Simulation summary

Q: What does rev-vdW-DF2//r2SCAN+rVV10 give for the etch step (*O)2SiF2 + HF(g) → (*O)SiF3 + *OH (HF breaking the Si-O back bond, with a neighbouring group of the surface as the proton's relay; once the site has reacted with 1 HF) on amorphous SiO2 with 4.1 OH per nm² (at a site where one Si atom starts bonded to F at 1.57, F at 1.58, O at 1.59, O at 1.61 Å, 1.45 nm² cell) (remark: r2SCAN+rVV10 missed its lab check on barriers; a lower path may exist; one patch of a glass that a learned potential made; one site of one small amorphous model; the surface is metastable, as it has a lower form)?
A: The activation barrier (from the adsorbed state) is 1.95 eV, the transition-state energy (relative to the separated reactants) is 1.34 eV and the reverse barrier is 1.70 eV.

Task: estimate the PBEsol + Boltzmann transport with a constant mean free path result for Rh5Si3 (Pbam) (crystal structure from r2SCAN, cell edges c, a, b in order of increasing length) (remark: not checked against measurements).
Answer: transverse orbital magnetoresistance Δρ/ρ (averaged over three axes, with field times mean free path at 100 T nm) 2.8 %, transverse orbital magnetoresistance Δρ/ρ (averaged over three axes, with field times mean free path at 1000 T nm) 60 %, longitudinal orbital magnetoresistance Δρ/ρ (averaged over three axes, with field times mean free path at 100 T nm) 1.2 % and longitudinal orbital magnetoresistance Δρ/ρ (averaged over three axes, with field times mean free path at 1000 T nm) 25 %

Q: What does r2SCAN+rVV10 give for the reaction Hf(NMe2)4 → C8H23HfN4* + H* (by C-H scission; Hf(NMe2)4 = tetrakis(dimethylamido)hafnium) at a full inhibitor layer of butanoic acid (bound by nPrCOOH → C4H7O2* + ½ H2; 6.3 per nm²), less one molecule per cell, on bare Ru(0001) slab (surface cell area 1.57 nm²)?
A: The Bader charge of the reacting Ru atom at the transition state is -0.02 e, the Bader charge of the reacting C atom at the transition state is 0.66 e and the Bader charge of the reacting H atom at the transition state is -0.21 e.

Q: What does harmonic transition-state theory on r2SCAN+rVV10//rev-vdW-DF2 give for the reaction Mo(CH2CHCH2)Cp(CO)2* → Mo(CH2CHCH2)(CO)2* + (Cp)* on Mo(110) precovered with 11.4 H per nm² (supercell area of 1.75 nm²) (remark: the same calculation in rev-vdW-DF2 missed its lab check on clean surfaces' barriers; a lower path may have been missed; only an estimate, as no saddle converged; may be too fast, as any rise to the separated fragments isn't counted; DFT didn't follow the whole path)?
A: The log10 of the reaction probability per collision from the gas (300 °C, if the layer doesn't block it) is -4.5.

Task: estimate the rev-vdW-DF2 result for Si substituting for one Co atom 1.9 Å beneath the (0001) surface of ferromagnetic Co (remark: this method missed its lab check on pure metals).
Answer: substitution energy (Si taken from solid Si, Co returned to ferromagnetic solid Co) -0.81 eV and segregation energy (from the like site 4.0 Å deep, negative if this site is favored) 0.14 eV

Q: What does RPBE//rev-vdW-DF2 give for atomic Al adlayer on Ir(100) (supercell area of 1.19 nm²) (remark: not checked against measurements)?
A: The mean formation energy per adsorbate (0.8 per nm², against Al(s)) is -1.83 eV, the mean formation energy per adsorbate (3.4 per nm², against Al(s)) is -1.76 eV, the mean formation energy per adsorbate (5.0 per nm², against Al(s)) is -1.74 eV, the mean formation energy per adsorbate (6.7 per nm², against Al(s)) is -1.72 eV, the mean formation energy per adsorbate (8.4 per nm², against Al(s)) is -1.58 eV and the mean formation energy per adsorbate (10.1 per nm², against Al(s)) is -1.46 eV.

Q: What does r2SCAN give for the Y_Ga–Va_Ga pair in alpha-gallium nitride (at the global minimum of its migration energy profile) (remark: a rival form or path lies close; not checked against measurements)?
A: The relaxation volume (charge -3, Fermi level at the valence band top) is 11.8 Å³ and the relaxation volume (charge -3, Fermi level at the conduction band bottom) is -5.4 Å³.

Task: estimate the PBEsol ΔSCF on r2SCAN+rVV10 geometries result for an F atom (in F5Mo; bonded to Mo, and to Ru of the surface) of reacted MoF6 (split into F5Mo (on Al and Ru) and F (on Al and Ru)) on clean (110)-oriented RuAl surface (adsorbed at a surface density of 1.00 × 10¹⁴ per cm²) (remark: its lab check passed, but had no case like this; other products may be lower).
Answer: core-level F 1s binding energy (from the Fermi level, calibrated to one measured line) 684.42 eV